Simulation summary

ωB97M-V//ωB97X-D3(BJ) run on the product complex of the gas-phase ligand exchange PtF6 + SiH2Cl2 → PtHF5 + SiHCl2F, triplet (remark: not checked against measurements; strong spin-orbit coupling is left out) finished: 298 K enthalpy referenced to the isolated reactants = -267.6 kJ/mol
r2SCAN-D4//ωB97X-D3(BJ) run on product complex (PC) for the ligand exchange BH₂CH₃(g) + SiH₄(g) → BH₃(g) + SiH₃CH₃(g), singlet spin state (remark: not checked against measurements) finished: 298 K enthalpy referenced to the isolated reactants = -49.6 kJ/mol
PBE0-D3(BJ)//ωB97X-D3(BJ) run on product complex for the gas-phase protonolysis reaction SiF₂(NH₂)₂ + NH₃ → SiF(NH₂)₃ + HF, singlet spin state (remark: not checked against measurements) finished: 298 K enthalpy referenced to the isolated reactants = 37.9 kJ/mol
PBE0-D3(BJ)//ωB97X-D3(BJ) run on post-abstraction complex for WBr₅ + GeH₃ → WBr₄ + GeH₃Br (gas phase), S = 1 (remark: not checked against measurements; strong spin-orbit coupling is left out) finished: 298 K enthalpy referenced to the isolated reactants = -194.0 kJ/mol
PBE0-D3(BJ)//ωB97X-D3(BJ) run on the reactant complex of the gas-phase protolysis RhCl3 + (CH3)3CNH2 → Rh((CH3)3CNH)Cl2 + HCl, singlet (remark: not checked against measurements; a ground state's spin is unsure) finished: 298 K enthalpy referenced to the isolated reactants = -182.4 kJ/mol
ωB97M-V//ωB97X-D3(BJ) run on exit-channel complex of the gas-phase protolysis Hf(N(CH₃)₂)4 + HI ⟶ Hf(N(CH₃)₂)3I + HN(CH₃)₂, singlet spin state (remark: not checked against measurements) finished: 298 K enthalpy referenced to the isolated reactants = -177.3 kJ/mol
PW6B95-D3(BJ)//ωB97X-D3(BJ) run on reactant complex of the gas-phase protolysis CuI + (CH3)2NNH2 → Cu(CH3N(CH3)NH) + HI, singlet spin state (remark: not checked against measurements) finished: 298 K enthalpy referenced to the isolated reactants = -145.0 kJ/mol
ωB97M-V//ωB97X-D3(BJ) run on product complex of the gas-phase abstraction Sc(N(CH3)2)3 + NH2 → Sc(CH3NCH2)(N(CH3)2)2 + NH3, doublet state (remark: not checked against measurements) finished: 298 K enthalpy referenced to the isolated reactants = -199.6 kJ/mol
r2SCAN-D4//ωB97X-D3(BJ) run on intermediate of the gas-phase ligand exchange YCp3 + Al(CH3)3 → Y(CH3)Cp2 + Al(CH3)2Cp, singlet state, after bond formation but before bond cleavage (remark: not checked against measurements) finished: 298 K enthalpy referenced to the isolated reactants = -34.6 kJ/mol
ωB97M-V//ωB97X-D3(BJ) run on MoBr₄···HN(CH₃)₂ reactant complex on the gas-phase protonolysis pathway to Mo(N(CH₃)₂)Br₃ + HBr, S = 1 (remark: not checked against measurements) finished: 298 K enthalpy referenced to the isolated reactants = -115.7 kJ/mol
PBE0-D3(BJ)//ωB97X-D3(BJ) run on reactant complex of the gas-phase protolysis TaH2Cp2F + HF → TaHCp2F2 + H2, singlet spin state (remark: not checked against measurements) finished: 298 K enthalpy referenced to the isolated reactants = -54.2 kJ/mol
PW6B95-D3(BJ)//ωB97X-D3(BJ) run on the reactant complex of the gas-phase abstraction W(CH3)6 + OH → W(CH2)(CH3)5 + H2O, doublet (remark: not checked against measurements) finished: 298 K enthalpy referenced to the isolated reactants = -9.3 kJ/mol
r2SCAN-D4//ωB97X-D3(BJ) run on reactant complex of the gas-phase protolysis Ru(Me-amd)2(CO)2 + H2O2 → Ru(Me-amd)(OOH)(CO)2 + HMe-amd, singlet; HMe-amd: N,N'-dimethylacetamidine, Me-amd: N,N'-dimethylacetamidinate (remark: not checked against measurements) finished: 298 K enthalpy referenced to the isolated reactants = -37.9 kJ/mol
PBE0-D3(BJ)//ωB97X-D3(BJ) run on product complex of the gas-phase abstraction WH2Cp2 + F → WHCp2 + HF, doublet state (remark: not checked against measurements; strong spin-orbit coupling is left out) finished: 298 K enthalpy referenced to the isolated reactants = -295.2 kJ/mol
r2SCAN-D4//ωB97X-D3(BJ) run on pre-abstraction complex for YCl₃ + CH₃ → YCl₂ + CH₃Cl (gas phase), doublet state (remark: not checked against measurements) finished: 298 K enthalpy referenced to the isolated reactants = -50.8 kJ/mol
PBE0-D3(BJ)//ωB97X-D3(BJ) run on intermediate of the gas-phase ligand exchange Ti(N(CH3)2)2Cl2 + SiH2Cl2 → Ti(N(CH3)2)Cl3 + SiH2ClN(CH3)2, singlet state, after bond formation but before bond cleavage (remark: not checked against measurements) finished: 298 K enthalpy referenced to the isolated reactants = -2.9 kJ/mol